Computed values

According to BEEF-vdW on rescaled rev-vdW-DF2 geometries, ferromagnetic Ni(100) with one Ni atom at a depth of 1.7 Å replaced by Ta (remark: the same calculation in rev-vdW-DF2 missed its lab check on pure metals) has a substitution energy (Ta taken from solid Ta, Ni returned to ferromagnetic solid Ni) of -1.10 eV and a segregation energy (from the like site 5.2 Å deep, negative if this site is favored) of -0.20 eV. According to RPBE on rescaled rev-vdW-DF2 geometries, Sc-doped Ru(10-10) (one substitutional dopant, site 3.0 Å below the surface) (remark: the same calculation in rev-vdW-DF2 missed its lab check on pure metals) has a substitution energy (Sc taken from solid Sc, Ru returned to solid Ru) of -0.42 eV and a segregation energy (from the like site 4.6 Å deep, negative if this site is favored) of -0.19 eV. According to r2SCAN+rVV10 on rescaled rev-vdW-DF2 geometries, Mn-doped Cu(100) (one substitutional dopant, site 1.8 Å below the surface) (remark: the same calculation in rev-vdW-DF2 missed its lab check on pure metals) has a substitution energy (Mn taken from a free Mn atom, Cu returned to solid Cu) of -3.41 eV and a segregation energy (from the like site 5.4 Å deep, negative if this site is favored) of -0.05 eV. According to r2SCAN meta-GGA, Zn substituting for Hf in amorphous Hf41Si11N48 (averaged over sites) (remark: not checked against measurements; a learned potential made the glass) has a substitution energy (against bulk Zn and bulk Hf) of 2.87 eV. At the RPBE on rescaled rev-vdW-DF2 geometries level, Nb in place of one Si atom 4.2 Å below the Si-terminated TaSi2(10-12) surface (remark: the same calculation in rev-vdW-DF2 missed its lab check on pure metals) shows a substitution energy (Nb taken from solid Nb, Si returned to solid Si) of 1.80 eV. According to RPBE on r2SCAN geometries, Zr substituting for W in amorphous W64B20N16 (averaged over sites) (remark: not checked against measurements; a learned potential made the glass) has a substitution energy (against bulk Zr and bulk W) of -0.53 eV. At the r2SCAN+rVV10 on rescaled rev-vdW-DF2 geometries level, Si-terminated hexagonal MoSi2(10-11) with one Mo atom 2.4 Å below the surface replaced by Sc (remark: the same calculation in rev-vdW-DF2 missed its lab check on pure metals) shows a substitution energy (Sc taken from solid Sc, Mo returned to solid Mo) of 0.59 eV and a segregation energy (from the like site 4.6 Å deep, negative if this site is favored) of -0.08 eV. According to r2SCAN meta-GGA, V at an W site in a-Ta40W35Si25 (averaged over sites) (remark: not checked against measurements; a learned potential made the glass; only 2 sites gave a value) has a substitution energy (against bulk V and bulk W) of -0.55 eV. According to r2SCAN+rVV10 on rescaled rev-vdW-DF2 geometries, Sc-doped Rh(100) (one substitutional dopant, site 3.7 Å below the surface) (remark: the same calculation in rev-vdW-DF2 missed its lab check on pure metals) has a substitution energy (Sc taken from solid Sc, Rh returned to solid Rh) of -1.98 eV. According to r2SCAN+rVV10 on rescaled rev-vdW-DF2 geometries, Nb in place of one Si atom 5.0 Å below the Ni/Si-terminated NiSi(010) surface (axes b < a < c) (remark: the same calculation in rev-vdW-DF2 missed its lab check on pure metals) has a substitution energy (Nb taken from solid Nb, Si returned to solid Si) of 1.98 eV. At the RPBE on rescaled rev-vdW-DF2 geometries level, one zirconium atom incorporated on the silicon sublattice of Ti5Si3 at 5.1 Å below the Si/Ti-terminated (0001) face (remark: the same calculation in rev-vdW-DF2 missed its lab check on pure metals) shows a substitution energy (Zr taken from solid Zr, Si returned to solid Si) of 3.87 eV. At the r2SCAN+rVV10 on rescaled rev-vdW-DF2 geometries level, Zr in place of one Ru atom in the top plane of the Al/Ru-terminated RuAl(110) surface (remark: the same calculation in rev-vdW-DF2 missed its lab check on pure metals; the slab may have a lower magnetic state) shows a substitution energy (Zr taken from solid Zr, Ru returned to solid Ru) of -0.79 eV and a segregation energy (from the like site 4.2 Å deep, negative if this site is favored) of -1.12 eV. According to BEEF-vdW on rescaled rev-vdW-DF2 geometries, one H dopant at a first-layer Pd lattice site of the Pd(111) slab (vacancy formation included, H at the side of the vacancy) (remark: the same calculation in rev-vdW-DF2 missed its lab check on pure metals) has a substitution energy (H taken from gaseous ½ H2, Pd returned to solid Pd) of 0.56 eV and a segregation energy (from the like site 4.5 Å deep, negative if this site is favored) of -0.49 eV. According to RPBE on r2SCAN geometries, Li on Ni's site in amorphous Ni50Ta50 (mean over sites) (remark: not checked against measurements; a learned potential made the glass; only 2 sites gave a value) has a substitution energy (against bulk Li and bulk Ni) of 1.26 eV. At the rev-vdW-DF2 level, tungsten replacing one silicon atom 4.6 Å beneath the C54-phase TiSi2(131) surface terminated by silicon and titanium (indices refer to a cell with a < b < c) (remark: this method missed its lab check on pure metals) shows a substitution energy (W taken from solid W, Si returned to solid Si) of 1.99 eV. According to RPBE on rescaled rev-vdW-DF2 geometries, Pd_Ni in NiAl(110) (Al/Ni-terminated, site depth 2.1 Å) (remark: the same calculation in rev-vdW-DF2 missed its lab check on pure metals) has a substitution energy (Pd taken from solid Pd, Ni returned to ferromagnetic solid Ni) of -0.26 eV and a segregation energy (from the like site 4.2 Å deep, negative if this site is favored) of -0.06 eV. According to PBEsol on r2SCAN geometries, Mg substituting for Ni in amorphous Ni50Zr50 (averaged over sites) (remark: not checked against measurements; a learned potential made the glass; only 2 sites gave a value) has a substitution energy (against bulk Mg and bulk Ni) of 1.96 eV. At the RPBE on r2SCAN geometries level, Si substituting for Pd in amorphous Pd80Si20 (averaged over sites) (remark: not checked against measurements; a learned potential made the glass) shows a substitution energy (against bulk Si and bulk Pd) of -0.28 eV.